Calculated properties

Compound & Space group & Functional & Result \\
\hline
Sc$_{3}$NbO & No. 221 & PBEsol+DMFT at 600 K with a fixed double counting, paramagnetic & paramagnet's gap by DMFT 0.0 eV; mass enhancement by DMFT 1.11; electronic heat capacity coefficient γ by DMFT, per formula unit 19.6 mJ/(mol K²); instantaneous local moment by DMFT 1.85 μB; lasting local moment by DMFT 0.40 μB \\
Mg$_{2}$MnRuN$_{4}$ & No. 123 & r2SCAN meta-GGA & density 5.75 g/cm³; energy above competing phases 253 meV/atom; cohesive energy 4.38 eV/atom; states at Fermi level 0.24 per eV per atom \\
L10 FePd(101) surface & - & r2SCAN meta-GGA & work function 4.61 eV \\
Nb$_{5}$Co$_{4}$Ge & No. 12 & r2SCAN meta-GGA & energy of formation -0.17 eV/atom \\